Calculated properties

[r2SCAN+rVV10] clean NiSi(010) facet (space group No. 62 in the Pnma setting, shortest lattice vector b), bis(ethylcyclopentadienyl)ruthenium adsorbed, 1.13 nm² cell (remark: crowded by its periodic images; the adsorbed molecule has a nearly broken bond; the slab has a lower form): shortest distance from the molecule's Ru to the surface's Si = 2.36 Å, shortest distance from the molecule's C to the surface's Si = 1.89 Å, shortest distance from the molecule's C to the surface's Ni = 2.11 Å, elongation of the molecule's most stretched Ru-C bond on adsorption = 97 %, net Bader charge of the adsorbed molecule = -1.12 e